Simulation summary

1. LiSrAgSiS4 in I-4: HSE06+D3 calculated Eg 2.88 eV